Task: estimate the r²SCAN+rVV10 with HSE06 band edges result for the Fm-3m MgSe(100)/R-3m CdCN2(01-12) heterojunction.
Answer: hole barrier from MgSe into CdCN2 1.19 eV and electron barrier from CdCN2 into MgSe 0.13 eV

Task: estimate the HSE06 hybrid DFT result for the P-4m2 AlGaAs2(112) [zincblende (110)]/P-4m2 AlInAs2(112) [zincblende (110)] heterojunction, coincidence cell 2 (remark: not checked against measurements).
Answer: hole barrier from AlGaAs2 into AlInAs2 -0.16 eV and electron barrier from AlInAs2 into AlGaAs2 0.19 eV